Calculated properties

RPBE predicts that grain boundary diffusion of N along the Σ5 (210)[001] symmetric tilt grain boundary in fcc Rh (remark: the same calculation in r2SCAN missed its lab check) has an energy of the substitutional N above the most stable state of N there of 0.40 eV and an energy of the interstitial N above the most stable state of N there of 0.00 eV.
DFT (r2SCAN) gives an In atom (bonded to 6 O; 3.29 Å from the defect) at interstitial H (charge +1; as a hydroxyl; nearest metals Zn at 2.4 Å, Zn at 2.5 Å, In at 2.6 Å, Ga at 2.9 Å and In at 3.0 Å) in a-InGaZnO4 (cooling rate 3 K/ps) (remark: such values missed their lab check, which had only other elements; a learned potential made the glass; includes a lasting rearrangement of the glass) a quadrupole coupling C_Q of ¹¹⁵In of 130 MHz and a field-gradient asymmetry η of 0.45.
CCSD(T)//ωB97X-D3(BJ) predicts that the gas-phase DEA channel ZnF(OH) + e⁻ → ZnF⁻ + OH (remark: not checked against measurements) has a thermochemical threshold energy at 0 K of 2.32 eV.
PBE0-D3(BJ)//ωB97X-D3(BJ) gives the gas-phase dissociation ScCl2(NHMe) → ScCl2 + NHMe (remark: not checked against measurements) a bond dissociation energy at 0 K of 4.09 eV.
r²SCAN+rVV10 gives HBr/m-HfO2(-111) at a coverage of 1.5 HBr per nm², starting from the clean surface (1.31 nm² slab cell) a number of broken back bonds in the cell of 0.0.
r²SCAN on r²SCAN+rVV10 geometries gives a surface Co atom (bonded to 9 Co, and to 2 C of the adsorbate; 0.1 Å above the adsorbate-free surface's top heavy atom; one of 2 alike) beside reacted thiophene (rearranged) on bare Co(0001) slab (surface coverage 1.19 nm⁻²) (remark: other products may be lower) a Bader charge of Co (ground state) of 0.16 e, a Bader charge of Co (with the core hole, counting its charge) of 0.04 e, a local spin moment of Co (ground state) of 1.62 μB and a local spin moment of Co (with the core hole) of 0.38 μB.
harmonic transition-state theory on optB88-vdW//rev-vdW-DF2 gives the step in which adsorbed CCHCHCHCC and adsorbed O react to give adsorbed CCHCCHCC and adsorbed OH on Ru(10-15) (remark: the same calculation in rev-vdW-DF2 missed its lab check on barriers; the barrier may be too low, as DFT didn't follow the whole path; the barrier may be far too high, as the path may not begin at the reactant's lowest pose) a log10 of the forward rate constant in s⁻¹ (200 °C, per site at unit coverages) of -11.8, a log10 of the forward rate constant in s⁻¹ (300 °C, per site at unit coverages) of -7.3, a log10 of the forward rate constant in s⁻¹ (400 °C, per site at unit coverages) of -4.2 and a log10 of the backward rate constant in s⁻¹ (300 °C, per site at unit coverages) of 0.5.
DFT (r2SCAN) gives anion-doped polar o-Hf0.5Zr0.5O2 with 9.38% of the anion sites occupied by N and 4.69% of the O sites vacant as charge compensation (cell and ions relaxed to zero stress, single Hf16Zr16O55N6 SQS cell, single-domain state, 1 along the long axis, 3 along P measured from the fluorite phase) (remark: not checked against measurements; a more distorted form of the stress-free polar phase is lower) a piezoelectric constant d33 of -1.0 pm/V, a piezoelectric constant d31 of -0.7 pm/V, a piezoelectric constant d32 of -1.7 pm/V, a piezoelectric constant d15 of -0.2 pm/V, a piezoelectric constant d24 of 8.0 pm/V and a piezoelectric constant d33,f of a clamped film (along c) of -1.76 pm/V.
hybrid DFT (HSE06) gives the Σ83 (119)[1-10] symmetric tilt grain boundary in rock-salt MgO (remark: not checked against measurements) a work of separation of 0.84 J/m².
PBEsol at r²SCAN's lattice gives Li on Ga's site next to interstitial Li in wurtzite GaN in P63mc (charge -1, Cs symmetry) (remark: further local modes may be missing) a bond length Li-N (the 2nd shortest at the defect) of 1.900 Å and a bond length Li-N (the shortest at the defect) of 1.850 Å.
DFT (r2SCAN) predicts that the recoil ejection of Cl from the surface of β-Si3N4(0001) with 6.0 Cl and 6.0 NH per nm² (Cl recoil perpendicular to and away from the surface, outermost site, 1 Cl–Si surface bond, cell area 1.50 nm², 0 K) has a length of its Cl-Si bond to the surface (before the kick) of 2.07 Å, a Bader charge of the kicked Cl (before the kick) of -0.76 e and a mean Bader charge of the Si bonded to it (before the kick) of 3.04 e.
r²SCAN+rVV10 gives orthorhombic (oIII, Pca2_1) Hf0.5Zr0.5O2 with 6.25% of its oxygen sites left vacant without charge compensation (fully relaxed Hf16Zr16O60 supercell, one special quasi-random structure) (remark: not checked against measurements) a calculated band gap (counting any defect levels) of 1.58 eV.